Calculated properties

Crystal & Space group & Theory & Result \\
\hline
ScTiIn$_{2}$ intermetallic & P4/mmm, No. 123 & DFT (r2SCAN) & Sc-3d N(E$_{F}$) per eV per Sc atom 0.39; Ti-3d N(E$_{F}$) per eV per Ti atom 0.31; In-5s N(E$_{F}$) per eV per In atom 0.011; In-5p N(E$_{F}$) per eV per In atom 0.11 \\
Sc$_{5}$Rh$_{4}$Al intermetallic & P4/mmm, No. 123 & DFT (r2SCAN) & Sc-3d N(E$_{F}$) per eV per Sc atom 0.30; Rh-4d N(E$_{F}$) per eV per Rh atom 0.27; Al-3p N(E$_{F}$) per eV per Al atom 0.20 \\
ZnGa3As4 & I-42m & DFT (r2SCAN) & Zn-3d N(E$_{F}$) per eV per Zn atom 0.038; Ga-4s N(E$_{F}$) per eV per Ga atom 0.006; Ga-4p N(E$_{F}$) per eV per Ga atom 0.090; As-4s N(E$_{F}$) per eV per As atom 0.007; As-4p N(E$_{F}$) per eV per As atom 0.48 \\
Sc$_{2}$PtZn intermetallic & Fm$\bar{3}$m, No. 225 & DFT (r2SCAN) & Sc-3d N(E$_{F}$) per eV per Sc atom 0.59; Pt-5d N(E$_{F}$) per eV per Pt atom 0.19; Zn-3d N(E$_{F}$) per eV per Zn atom 0.012 \\
NbMn$_{3}$Rh$_{4}$ intermetallic & P4/mmm, No. 123 & DFT (r2SCAN) & Nb-4d N(E$_{F}$) per eV per Nb atom 0.42; Mn-3d N(E$_{F}$) per eV per Mn atom 0.11; Rh-4d N(E$_{F}$) per eV per Rh atom 0.16 \\
FeNi$_{3}$ intermetallic & P4/mmm, No. 123 & DFT (r2SCAN) & Fe-3d N(E$_{F}$) per eV per Fe atom 0.53; Ni-3d N(E$_{F}$) per eV per Ni atom 1.23 \\
Ca$_{2}$MgZn intermetallic & P4/mmm, No. 123 & DFT (r2SCAN) & Ca-3d N(E$_{F}$) per eV per Ca atom 0.69; Zn-3d N(E$_{F}$) per eV per Zn atom 0.006 \\
simple cubic tin & - & DFT (r2SCAN) & Sn-5s N(E$_{F}$) per eV per Sn atom 0.072; Sn-5p N(E$_{F}$) per eV per Sn atom 0.46 \\
barium gold antimonide (Ba$_{2}$AuSb$_{2}$) & C2/m, No. 12 & r2SCAN+rVV10 & Ba-5d N(E$_{F}$) per eV per Ba atom 0.046; Au-5d N(E$_{F}$) per eV per Au atom 0.010; Sb-5s N(E$_{F}$) per eV per Sb atom 0.010; Sb-5p N(E$_{F}$) per eV per Sb atom 0.040 \\
Ti2V4As3N3 & C2/c & DFT (r2SCAN) & Ti-3d N(E$_{F}$) per eV per Ti atom 0.55; V-3d N(E$_{F}$) per eV per V atom 0.76; As-4s N(E$_{F}$) per eV per As atom 0.013; As-4p N(E$_{F}$) per eV per As atom 0.18; N-2p N(E$_{F}$) per eV per N atom 0.052 \\
La6SbAs3Se2 & C2/m & r2SCAN+rVV10 & La-5d N(E$_{F}$) per eV per La atom 0.48; La-4f N(E$_{F}$) per eV per La atom 0.076; Sb-5s N(E$_{F}$) per eV per Sb atom 0.002; Sb-5p N(E$_{F}$) per eV per Sb atom 0.10; As-4s N(E$_{F}$) per eV per As atom 0.001; As-4p N(E$_{F}$) per eV per As atom 0.062 \\
calcium ruthenium nitride (Ca$_{2}$RuN$_{3}$) & Cmce, No. 64 & DFT (r2SCAN) & Ca-3d N(E$_{F}$) per eV per Ca atom 0.20; Ru-4d N(E$_{F}$) per eV per Ru atom 1.11; N-2p N(E$_{F}$) per eV per N atom 0.32 \\
lanthanum yttrium scandium sulfide (La$_{4}$Y$_{3}$ScS$_{8}$) & R$\bar{3}$m, No. 166 & DFT (r2SCAN) & La-5d N(E$_{F}$) per eV per La atom 0.80; La-4f N(E$_{F}$) per eV per La atom 0.21; Y-4d N(E$_{F}$) per eV per Y atom 0.55; Sc-3d N(E$_{F}$) per eV per Sc atom 0.91; S-3p N(E$_{F}$) per eV per S atom 0.070 \\
AgZnGa$_{2}$ intermetallic & C2/c, No. 15 & DFT (r2SCAN) & Ag-4d N(E$_{F}$) per eV per Ag atom 0.056; Zn-3d N(E$_{F}$) per eV per Zn atom 0.009; Ga-4s N(E$_{F}$) per eV per Ga atom 0.080; Ga-4p N(E$_{F}$) per eV per Ga atom 0.30 \\
thorium gallium telluride (Th$_{2}$Ga$_{2}$Te) & R$\bar{3}$m, No. 166 & r2SCAN+rVV10 & Th-6d N(E$_{F}$) per eV per Th atom 0.51; Th-5f N(E$_{F}$) per eV per Th atom 0.35; Ga-4s N(E$_{F}$) per eV per Ga atom 0.035; Ga-4p N(E$_{F}$) per eV per Ga atom 0.10; Te-5s N(E$_{F}$) per eV per Te atom 0.013; Te-5p N(E$_{F}$) per eV per Te atom 0.058 \\
cerium manganese sulfide (Ce$_{8}$MnS$_{17}$) & C2/m, No. 12 & DFT (r2SCAN) & Ce-5d N(E$_{F}$) per eV per Ce atom 0.026; Ce-4f N(E$_{F}$) per eV per Ce atom 1.40; Mn-3d N(E$_{F}$) per eV per Mn atom 0.36; S-3p N(E$_{F}$) per eV per S atom 0.038 \\
MgTiIrGa intermetallic & F$\bar{4}$3m, No. 216 & DFT (r2SCAN) & Ti-3d N(E$_{F}$) per eV per Ti atom 0.62; Ir-5d N(E$_{F}$) per eV per Ir atom 0.36; Ga-4s N(E$_{F}$) per eV per Ga atom 0.055; Ga-4p N(E$_{F}$) per eV per Ga atom 0.080 \\
Sc$_{2}$Ni$_{3}$PtGa$_{2}$ intermetallic & P3m1, No. 156 & DFT (r2SCAN) & Sc-3d N(E$_{F}$) per eV per Sc atom 0.74; Ni-3d N(E$_{F}$) per eV per Ni atom 0.48; Pt-5d N(E$_{F}$) per eV per Pt atom 0.23; Ga-4s N(E$_{F}$) per eV per Ga atom 0.035; Ga-4p N(E$_{F}$) per eV per Ga atom 0.72 \\
titanium platinum antimonide (TiPt$_{5}$Sb) & P4/mmm, No. 123 & DFT (r2SCAN) & Ti-3d N(E$_{F}$) per eV per Ti atom 1.29; Pt-5d N(E$_{F}$) per eV per Pt atom 0.41; Sb-5s N(E$_{F}$) per eV per Sb atom 0.14; Sb-5p N(E$_{F}$) per eV per Sb atom 0.22 \\
CaLaRh$_{2}$ intermetallic & P4/mmm, No. 123 & DFT (r2SCAN) & Ca-3d N(E$_{F}$) per eV per Ca atom 0.15; La-5d N(E$_{F}$) per eV per La atom 0.32; La-4f N(E$_{F}$) per eV per La atom 0.031; Rh-4d N(E$_{F}$) per eV per Rh atom 0.21 \\
SrZn4Ga3 & P4/mmm & DFT (r2SCAN) & Sr-4d N(E$_{F}$) per eV per Sr atom 0.40; Zn-3d N(E$_{F}$) per eV per Zn atom 0.013; Ga-4s N(E$_{F}$) per eV per Ga atom 0.035; Ga-4p N(E$_{F}$) per eV per Ga atom 0.50 \\
Nb$_{2}$Au intermetallic & Fmmm, No. 69 & DFT (r2SCAN) & Nb-4d N(E$_{F}$) per eV per Nb atom 0.68; Au-5d N(E$_{F}$) per eV per Au atom 0.15 \\
Ca$_{2}$PdAl$_{6}$ intermetallic & P$\bar{3}$m1, No. 164 & DFT (r2SCAN) & Ca-3d N(E$_{F}$) per eV per Ca atom 0.41; Pd-4d N(E$_{F}$) per eV per Pd atom 0.24; Al-3p N(E$_{F}$) per eV per Al atom 0.30 \\
MgAg5 & Cmmm & DFT (r2SCAN) & Ag-4d N(E$_{F}$) per eV per Ag atom 0.036 \\
dichromium nitride (Cr$_{2}$N) & Pbcn, No. 60 & DFT (r2SCAN) & Cr-3d N(E$_{F}$) per eV per Cr atom 0.20; N-2p N(E$_{F}$) per eV per N atom 0.025 \\
Rh8Sn & I4/mmm & DFT (r2SCAN) & Rh-4d N(E$_{F}$) per eV per Rh atom 1.38; Sn-5s N(E$_{F}$) per eV per Sn atom 0.034; Sn-5p N(E$_{F}$) per eV per Sn atom 0.093 \\
ScNbGa intermetallic & P4/nmm, No. 129 & DFT (r2SCAN) & Sc-3d N(E$_{F}$) per eV per Sc atom 0.35; Nb-4d N(E$_{F}$) per eV per Nb atom 0.44; Ga-4s N(E$_{F}$) per eV per Ga atom 0.006; Ga-4p N(E$_{F}$) per eV per Ga atom 0.19 \\
MgPdAgGa intermetallic & F$\bar{4}$3m, No. 216 & DFT (r2SCAN) & Pd-4d N(E$_{F}$) per eV per Pd atom 0.21; Ag-4d N(E$_{F}$) per eV per Ag atom 0.054; Ga-4s N(E$_{F}$) per eV per Ga atom 0.092; Ga-4p N(E$_{F}$) per eV per Ga atom 0.54 \\
Ba$_{2}$Pd$_{2}$In intermetallic & C2/c, No. 15 & DFT (r2SCAN) & Ba-5d N(E$_{F}$) per eV per Ba atom 0.31; Pd-4d N(E$_{F}$) per eV per Pd atom 0.13; In-5s N(E$_{F}$) per eV per In atom 0.028; In-5p N(E$_{F}$) per eV per In atom 0.46 \\
Ba$_{5}$Al$_{5}$Pb intermetallic & P$\bar{6}$m2, No. 187 & DFT (r2SCAN) & Ba-5d N(E$_{F}$) per eV per Ba atom 0.28; Al-3p N(E$_{F}$) per eV per Al atom 0.31; Pb-6s N(E$_{F}$) per eV per Pb atom 0.003; Pb-6p N(E$_{F}$) per eV per Pb atom 0.34 \\
Sc8Co2In & Imm2 & DFT (r2SCAN) & Sc-3d N(E$_{F}$) per eV per Sc atom 0.55; Co-3d N(E$_{F}$) per eV per Co atom 0.24; In-5s N(E$_{F}$) per eV per In atom 0.011; In-5p N(E$_{F}$) per eV per In atom 0.18 \\
neptunium palladium silicide (NpPd$_{2}$Si$_{2}$) & I4/mmm, No. 139 & DFT (r2SCAN) & Np-6d N(E$_{F}$) per eV per Np atom 0.58; Np-5f N(E$_{F}$) per eV per Np atom 0.51; Pd-4d N(E$_{F}$) per eV per Pd atom 0.35; Si-3p N(E$_{F}$) per eV per Si atom 0.36 \\